Computed values

Calculations on Mn₂ZrWO₈(010) (Cmmm, orthorhombic) (10.5 Å slab) with DFT (PBEsol) (remark: not the ground state) yield a surface energy per unit area of 0.28 J m-2.
With r²SCAN+rVV10, we obtain for NaO₂Cl(001) (C2/c, monoclinic) (11.4 Å slab) a surface energy per unit area of 0.32 J m-2.
With MACE-MPA-0 (machine-learned potential), we obtain for NaTl₂CrCl₆(112̄0) (P3̄m1, trigonal) (13.8 Å slab) a surface energy per unit area of 0.07 J m-2.
Calculations on wurtzite-derived Mg₂SbN₃(100) (5.1 Å slab) with DFT (PBEsol) yield a surface energy per unit area of 1.35 J m-2.
With PET-OMAD-S+D3(BJ) (machine-learned potential), we obtain for Rb₂Cd₂SSe₂(110) (C2/m, monoclinic) (4.1 Å slab) a surface energy per unit area of 0.50 J m-2.
Calculations on Ag₆Al(001) (I4/mmm, tetragonal) (13.5 Å slab) with HSE06 hybrid DFT (remark: doubtful: it includes the strain energy of another functional's geometry) yield a surface energy per unit area of 0.78 J m-2.
Calculations on Pt₄Pd₅Zn₄(110) (I4/m, tetragonal) (13.7 Å slab) with HSE06 hybrid DFT (remark: doubtful: it includes the strain energy of another functional's geometry) yield a surface energy per unit area of 1.75 J m-2.
Calculations on CaY₃(101̄1) (P6₃/mmc, hexagonal) (8.5 Å slab) with SevenNet-l3i5 (machine-learned potential) yield a surface energy per unit area of 0.48 J m-2.
Calculations on BSi₂P(110) (I4̄2d, tetragonal) (12.3 Å slab) with DFT-LDA (remark: doubtful: it includes the strain energy of another functional's geometry) yield a surface energy per unit area of 1.93 J m-2.
Calculations on Ti₂Al₃(100) (I4/mmm, tetragonal) (7.0 Å slab) with HSE06 hybrid DFT (remark: doubtful: it includes the strain energy of another functional's geometry) yield a surface energy per unit area of 1.64 J m-2.
With MS0, we obtain for the (10-10) surface of Sc3PdAl3Si2 (P-62m) (22.8 Å film) (remark: doubtful: it includes the strain energy of another functional's geometry) a surface energy per unit area of 1.32 J m-2.
Calculations on Sr₄S₃(101̄1) (R3̄m, rhombohedral) (3.6 Å slab) with DFT (PBEsol) yield a surface energy per unit area of 0.65 J m-2.
With DFT-LDA, we obtain for tetragonal potassium tetrahydroborate(100) (4.6 Å slab) (remark: doubtful: it includes the strain energy of another functional's geometry) a surface energy per unit area of 0.25 J m-2.
Calculations on Sc₂TeS(112̄0) (P6₃/mmc, hexagonal) (5.7 Å slab) with r2SCAN meta-GGA yield a surface energy per unit area of 0.89 J m-2.
With r2SCAN meta-GGA, we obtain for the (001) surface of VCr2Pt8 (Immm) (11.5 Å film) a surface energy per unit area of 2.05 J m-2.
With HSEsol, we obtain for MoCo₅(101̄0) (P6̄2m, hexagonal) (3.8 Å slab) (remark: doubtful: it includes the strain energy of another functional's geometry) a surface energy per unit area of 1.98 J m-2.
Calculations on the (11-20) surface of Mg2YPd4Al (R-3m) (6.8 Å film) with r²SCAN+D3(BJ) (remark: doubtful: it includes the strain energy of another functional's geometry) yield a surface energy per unit area of 1.47 J m-2.
With r2SCAN meta-GGA, we obtain for LiNbFeSn(110) (F4̄3m, cubic) (6.5 Å slab) a surface energy per unit area of 1.43 J m-2.
With DFT-LDA, we obtain for the (10-11) surface of Mg2LaAs2 (P-3m1) (10.0 Å film) (remark: doubtful: it includes the strain energy of another functional's geometry) a surface energy per unit area of 1.17 J m-2.
Calculations on ScNbSi(100) (I4/mmm, tetragonal) (7.7 Å slab) with HISS (remark: doubtful: it includes the strain energy of another functional's geometry) yield a surface energy per unit area of 2.16 J m-2.
With r²SCAN+D3(BJ), we obtain for MgAg₃Ga₃(0001) (R3̄, rhombohedral) (10.4 Å slab) a surface energy per unit area of 1.21 J m-2.
With r2SCAN meta-GGA, we obtain for InNiO₃(112̄0) (R3c, rhombohedral) (7.8 Å slab) a surface energy per unit area of 1.28 J m-2.
With SOGGA, we obtain for the (11-20) surface of Ba2CaAu (R3m) (6.7 Å film) (remark: doubtful: it includes the strain energy of another functional's geometry) a surface energy per unit area of 0.48 J m-2.
Calculations on the (110) surface of AgCu9 (P4/mmm) (7.3 Å film) with MEAM (force field) yield a surface energy per unit area of 1.23 J m-2.